r²SCAN+rVV10 run on HI/m-ZrO2(-111) (clean surface), molecular adsorption, coverage 0.75 nm⁻² (remark: at best metastable, as a reacted form is lower in r2SCAN+rVV10) finished: surface preparation energy (distortion to the adsorption geometry) = 0.06 eV, adsorbate distortion energy = 0.00 eV, interaction energy between the distorted adsorbate and distorted surface = -0.59 eV, dispersion component of the adsorption energy from the nonlocal correlation functional = -0.21 eV, zero-point energy change upon adsorption (ΔZPE) = 0.04 eV, largest harmonic wavenumber of the adsorbed species = 2260 1/cm